Formula, Space group, Method, Result
AuLiS, No. 70, rev-vdW-DF2, ΔE_f -0.75 eV/atom
Al₂Mo₃Si₄, No. 5, DFT-r2SCAN, rms Fermi velocity 2.66 10⁵ m/s; plasma energy along the a direction 1.95 eV; ω_p (E ∥ b) 2.20 eV; intraband plasma frequency for c-axis polarisation 3.51 eV
Tl₂GeO₃ (100), No. 36, DFT-r2SCAN, VBM depth below vacuum 5.47 eV
ZnCaO₂, No. 33, DFT-r2SCAN, mass per unit volume 4.04 g cm⁻³; energy above the convex hull of competing phases 91 meV/atom; crystal binding energy relative to isolated atoms 4.65 eV/atom